Computed values

## clean (110) surface of tungsten in comparison with amorphous SiO2 bearing 4.1 OH per square nanometer, initial uptake of (cyclopentadienyl)trimethoxohafnium after the inhibitor acetylacetone (enol) (100 Pa; a layer with a one-molecule gap in each cell wherever it stays), precursor partial pressure 10 Pa
transition-state theory on r2SCAN+rVV10 (no better than guessing on published processes) results
remark: this method missed its lab check on sticking probabilities; first steps on ideal surfaces, not a film's selectivity; one patch of a glass that a learned potential made; the slab has a lower form; this approach missed its lab check on selectivity; uptake on W(110) is rough
log10 of the uptake rate on W(110) over that on SiO2 (150 °C): 0.0
log10 of the uptake rate on W(110) over that on SiO2 (250 °C): 0.0
log10 of the uptake rate on W(110) over that on SiO2 (350 °C): 0.5